DFT results

crystal, symmetry, system, method, remark, surface energy σ [J m-2]
chalcopyrite InAlAs2, I-42d, (110) surface, r2SCAN+rVV10, -, 0.83
(111) VGaAl2 surface, #139, -, r2SCAN+rVV10, -, 2.00
(110) HgCd3Nb4O14 surface, #5, -, r2SCAN, -, 1.02
(112) BaLa2ZnTe5 surface, #140, -, r2SCAN, perhaps lowered by a distortion, 0.54
(102) defect chalcopyrite ZnAl2Se4 surface, -, -, r2SCAN+rVV10, -, 0.75
(0001) MgPdO3 surface, #148, -, r2SCAN+rVV10, -, 1.18
(201) MgZn2F6 surface, #136, -, r2SCAN, -, 0.75
KAs, P212121, (102) surface, r2SCAN+rVV10, -, 0.35